First-principles data

manganese cobalt indium nitride (MnCo2InN) in P2/m, Bi_In, 1 in 6; DFT-PBEsol (remark: not the ground state); density of states within about 0.4 eV of the Fermi level 0.981 states/eV per atom; spin polarisation near the Fermi level -21.68 %; net spin moment of the cell 22.41 μB; largest spin moment on one atom 2.256 μB
fergusonite YNbO4 in C2/c, Ga substituting for Nb, 1 in 4; DFT-PBEsol; substitution energy 7.72 eV
La-Y-Ga compound LaYGa2 in P4/mmm; DFT-r2SCAN; energy of formation -0.66 eV per atom
Y4Sn3 in I-43d, neutral Sn-on-Y antisite, 28-atom cell, Y-rich; PET-OMat-S (machine-learned potential); defect formation energy 3.55 eV
potassium sodium iron fluoride (K2NaFeF6) in Fm-3m, V_Na⁰, 40-atom cell; DFT-PBEsol (remark: doubtful); calculated widest gap near the Fermi level 1.236 eV
SrZnBi2 in I4/mmm, neutral C interstitial, 32-atom cell, from the pure elements; DFT-r2SCAN; defect formation energy 4.43 eV
V-Au compound V5Au in Cmmm, (100) face, 8.7 Å film; DFT-r2SCAN; mean distance to the nearest neighbour 2.500 Å; distance between the film's outermost nuclei 6.915 Å; shortest distance between two atoms 2.458 Å
Mg-Y-Pt compound Mg2YPt9 in P4/mmm; HSE03; density of states within about 0.4 eV of the Fermi level 0.644 states/eV per atom